When Mn₅Rh [#65] is calculated with r2SCAN meta-GGA, the shear modulus of elasticity is 67 GPa and the elastic modulus is 165 GPa.
We ran DFT (PBEsol) on Ti₃CuO [#63] and found that its B0 is 173 GPa.
When AlTi2O5 [Cmcm] is calculated with HSE06 hybrid DFT, the calculated E_gap is 0.40 eV.
When MnHg8As7P8 [Cm] is calculated with r2SCAN+rVV10 (remark: the magnetic order is undecided), the maximum local magnetic moment is 4.02 μB, the volume magnetization μ0M is 0.10 T, the magnitude of the spin polarization at the Fermi level is 41 % and the energy of the lowest non-ferromagnetic order relative to the ferromagnetic state is 0.0 meV per magnetic atom.
When MoTe [#176] is calculated with r2SCAN+rVV10, the shear modulus of elasticity is 11 GPa and the elastic modulus is 30 GPa.
We ran r2SCAN meta-GGA on Na₃Sn [#139] and found that its ΔHf is -0.19 eV/atom.
When Sn₂Sb₂Te₅ [#164] is calculated with HSE06+D3, the ΔHf is -0.21 eV/atom.
When Ga on Ge's site in Ge2SeS [Pmc21] is calculated with the study of a defect (r2SCAN+rVV10, against HSE06's band edges), the mid-gap defect formation energy in the most favourable chemical-potential limit is 0.92 eV.
We ran r2SCAN meta-GGA on Y2Co2Cu [Immm] and found that its total magnetic moment per atom is 0.00 Bohr magnetons per atom.
When La₃Mg₂Pd₃In [#38] is calculated with r2SCAN meta-GGA, the B0 is 68 GPa.
We ran r2SCAN meta-GGA on a neutral Al vacancy in Hf3AlC [Cmcm] and found that its vacancy-induced change in total magnetic moment is 0.00 μB.
We ran r2SCAN meta-GGA on a ZnHf₆N₃(302̄) slab [#11] and found that its workfunction is 3.63 eV.